First-principles data

Ti5V3C2N2 in Cm, (010) surface, 6.8 Å film / LDA / magnetization M 0.12 μ_B/atom
BaZnO$_{2}$ in Pna2$_{1}$, no. 33 / r2SCAN+D3(BJ) / calculated E$_{g}$ (direct) 2.781 eV
LaPtGa2 in Cmcm, (001) surface, 8.6 Å film / r2SCAN+SOC / DOS within ~0.2 eV of E$_{F}$ 0.836 states/eV per atom
Pb4Cd2Se5Te in P-3m1 / r²SCAN / average volume per atom 28.1 Å3/atom
Ta$_{4}$CoP in I422, no. 97, carbon incorporated on the phosphorus sublattice (C$_{P}$), 1 in 4 / HSE06 / DOS within ~0.4 eV of E$_{F}$ 0.447 states/eV per atom
LaScP in I4/mmm, no. 139, (100) facet, 4.2 Å film / HISS+SOC (remark: doubtful: it includes the strain energy of another functional's geometry) / E$_{surf}$ 1.00 J/m²
Hf$_{2}$TiRh$_{2}$NiAl$_{3}$ in Amm2, no. 38, lead incorporated on the aluminum sublattice (Pb$_{Al}$) (10-fold site), 1 in 9 / vdW-DF / DOS within ~0.4 eV of E$_{F}$ 0.488 states/eV per atom
Y10In3Sn3 in P-62m / MS1 / DOS within ~0.4 eV of E$_{F}$ 0.787 states/eV per atom
LiZnCl$_{3}$ in Cmc2$_{1}$, no. 36, 2D sheet, 1 layer / r2SCAN+D3(BJ) (remark: doubtful) / reciprocal of the direction-averaged inverse hole effective mass 1.233 m_e
Cs2BaI4 in C2/m / PBEsol / average volume per atom 50.3 Å3/atom
HfCl2Br2 in P2/c, La substituting for Hf, 1 in 6 / optB88-vdW / total magnetic moment per cell 1 Bohr magnetons / max. atomic spin moment m$_{s}$ 0.432 Bohr magnetons
Ba$_{2}$MgGa$_{4}$Al$_{3}$ in P-4m2, no. 115, neutral vacancy on the barium sublattice (V$_{Ba}$), 30-atom cell, from the pure elements / r2SCAN+SOC (remark: doubtful: it includes the strain energy of another functional's geometry) / formation enthalpy 3.46 eV
beta-TeI in C2/m, sheet, 1 layer / HISS / E$_{vac}$ − E$_{CBM}$ 4.69 eV
HfTi2NbN4 in P4mm, neutral Ti vacancy (site 1 of 2), 32-atom cell, from the pure elements / PET-OMat-S (machine-learned potential) / formation enthalpy 2.44 eV
Cu$_{2}$GeS$_{2}$Se in Imm2, no. 44, (010) facet, 16.8 Å film / HSE06 / calculated E$_{g}$ (direct) 0.795 eV
MgCo6SbAs3 in P-6m2 / r²SCAN / a-axis length 6.974 Å / unit-cell edge length c 3.591 Å